DFT results

r2SCAN on HSE06 geometries predicts that P on Si's site next to a vacancy of Si in 4H-SiC (space group P63mc) (4H polytype, charge 0, spin 3/2, on the hexagonal site of Si and the quasi-cubic site of Si, about Cs symmetry) has a combined contribution of all carbon atoms to the net spin magnetisation of 2.88 electrons, a combined contribution of all phosphorus atoms to the net spin magnetisation of 0.01 electrons and a combined contribution of all silicon atoms to the net spin magnetisation of 0.11 electrons.